Simulation summary

Formula & Symmetry & Case & Method & Remark & Result \\
\hline
InGaZnO4 (IGZO) & P2/m & Sn–Mg defect pair (Sn_Ga–Mg_Zn), Ga and Zn ordered in rows, charge +1, atom: Sn with 5 O at 1.97 to 2.12 Å, part of the defect & r²SCAN & - & net Bader charge on Sn in the ground state 2.44 e \\
polar orthorhombic (Pca21) Hf0.5Zr0.5O2 with Fe on 18.8% of the cation sites and compensating vacancies on 4.69% of the O sites & - & stress-free, one quasi-random Hf13Zr13Fe6O61 cell, uniform polarization reversal with the polar and spacer layers swapping roles & r²SCAN & the same calculation in r2SCAN+rVV10 missed its lab check; an electronic state is unsure; real films switch at far lower fields & E_c,int from the path's maximum slope, forward direction 12.9 MV/cm; intrinsic switching field from the maximum slope of the energy path, backward 5.2 MV/cm \\
non-crystalline Ga2O3 & - & Ga atom (neighbours O at 1.80, 1.81, 1.85 and 1.85 Å; nearest metal Ga at 3.02 Å; 4.53 Å from the defect) at an O vacancy (charge +1; the missing O was bonded to 3 Ga; nearest metals Ga at 1.7 Å, Ga at 1.9 Å, Ga at 2.4 Å, Ga at 3.3 Å and Ga at 3.6 Å) & LAK on r2SCAN geometries & a learned potential made the glass; this form is never the stable one in HSE06 & s contribution to the local spin moment in the PAW sphere 0.004 electrons; p component of the local spin magnetization in the PAW sphere 0.004 electrons; atomic d spin population ρ_d within the PAW radius 0.001 electrons \\
gaseous RuH(CO)3 & - & name: tricarbonylhydridoruthenium & ωB97M-V without VV10//ωB97X-D3(BJ) & not checked against measurements & mean static electronic polarisability 12.6 Å^3 \\
alpha-quartz silica & - & P–B defect pair (P_Si–B_Si), charge 0, C1 symmetry, local vibrational mode: the 6th highest of 6, in a phonon gap & r²SCAN & - & fractional contribution of a nearby silicon atom to the kinetic energy of the mode (greater of 2 such contributions) 0.26; KE(defect B)/KE(mode) 0.20; KE(O)/KE(mode) for O at 1.37 Å from defect B (higher ratio of 2 such atoms) 0.20; squared amplitude of the normalized mass-weighted eigenvector on a nearby Si atom (smaller value of 2 such atoms) 0.16; kinetic energy distribution (KED) fraction for the more weakly contributing of 2 O atoms located 1.37 Å from the defect B 0.11 \\
splitting of chemisorbed CH2NH2 into adsorbed CH2NH and a hydrogen adatom on Si-terminated WSi2(112) with the tetragonal structure & - & - & rev-vdW-DF2 & this method missed its lab check & reaction barrier measured from the adsorbed reactant 1.03 eV \\
clean Ru(0001) & - & C atom (bonded to 3 H and S) of intact adsorbed MeSO3H, adsorbed at a surface density of 0.99 × 10¹⁴ per cm² & PBEsol ΔSCF on r2SCAN+rVV10 geometries & not checked against measurements; at best metastable, as a reacted form is lower; the hole is probably overscreened in this small cell; a charge-transfer final state, so the main line may lie higher & core-level C 1s binding-energy shift (relative to C bonded to 3 H and S in gaseous MeSO3H, after adding the adsorbate-free surface's work function) -0.15 eV \\
reaction CH3NH* → CH3N* + H* on Si-terminated ZrSi2(021) (axes c < a < b) & - & - & harmonic transition-state theory on r2SCAN+rVV10//rev-vdW-DF2 & the same calculation in rev-vdW-DF2 missed its lab check on barriers & log₁₀ of the forward rate constant k_f (s⁻¹) at 200 °C 0.0; log₁₀ of the forward rate constant k_f (s⁻¹) at 300 °C 2.3; log₁₀ of the forward rate constant k_f (s⁻¹) at 400 °C 3.9; 300 °C reverse rate constant per site at unit coverages, log10(k/s⁻¹) 0.6 \\
symmetric Σ19 [1-10] (331) tilt boundary of BCC tungsten & - & - & RPBE & not checked against measurements & ideal work of separation 4.22 J/m² \\
N on O's site in amorphous In-Zn oxide (In:Zn = 1:5) & - & at an O site originally bonded to Zn at 1.98 Å, Zn at 2.01 Å, In at 2.16 Å, In at 2.23 Å, Fermi level at the conduction band minimum, against ½N2 and ½O2 & DD-PBE0 & a learned potential made the glass; not checked against measurements, and a related check on crystals missed; one site in one model & formation energy in charge state +1 5.75 eV; formation energy in charge state -1 3.69 eV \\
(10-10) surface of wurtzite ZnO with 1.5 HBr per nm² adsorbed on the bare surface & - & cell area 1.34 nm² & r2SCAN+rVV10 & from a provisional projection & mean Br-Zn ICOHP for added Br bonded to 2 Zn -1.54 eV; avg. Br-Zn bond order from ICOBI, added Br on 2 Zn 0.27 \\
reaction Sc(Me-amd)3(g) + 3/2 [AlH(CH3)2]2(g) → Al3Sc(s) + 3 CH3CHNCH3(g) + 3/2 C2H4(g) + 3 HCN(g) + 3 H2(g) + 3 CH4(g) & - & Me-amd: N,N'-dimethylacetamidinate & r2SCAN+rVV10//rev-vdW-DF2 & this method missed its lab check, putting depositions too far uphill & E_elec(products) − E_elec(reactants) 9.58 eV; Gibbs free energy change at 200 °C for gaseous reactants and products each at 1 bar 1.94 eV; Gibbs free energy change at 300 °C for gaseous reactants and products each at 1 bar 0.53 eV; Gibbs free energy change at 400 °C for gaseous reactants and products each at 1 bar -0.87 eV \\
AlFI2 adsorbed on Al-terminated γ-TiAl(110) & - & - & r2SCAN+rVV10//rev-vdW-DF2 & the same calculation in rev-vdW-DF2 missed its lab check; some starts fell apart, so it may be short-lived; the slab's lower magnetic state isn't used & E_ads (negative if bound) -2.56 eV; formation energy relative to Al(s), HF(g), HI(g) and H2(g) -5.71 eV \\
the gas-phase dissociative ionization e⁻ + ReO2F → ReO2⁺ + F + 2 e⁻ & - & - & B2GP-PLYP-D3(BJ)//ωB97X-D3(BJ) & not checked against measurements; a ground state's spin is unsure & thermochemical threshold at 0 K 15.10 eV \\
Ti adatom on free-standing monolayer GaS & - & - & dielectric-dependent range-separated hybrid r2SCAN & the same atoms are lower as another defect; such values missed their lab check & charge-state transition level (-/0) referenced to the VBM 3.41 eV; charge-state transition level (-/0) under the CBM 0.88 eV; ε(0/-1) vs. vacuum -3.93 eV \\
gas-phase reaction SiMe2F2 → SiMeF2 + Me & - & - & a collision-limit estimate on ωB97M(2)//PBE0-D3(BJ) & not checked against measurements & log10 of the upper limit to the high-pressure-limit rate constant (s⁻¹) at 200 °C -26.9; log10 of the upper limit to the high-pressure-limit rate constant (s⁻¹) at 300 °C -19.0; log10 of the upper limit to the high-pressure-limit rate constant (s⁻¹) at 400 °C -13.4 \\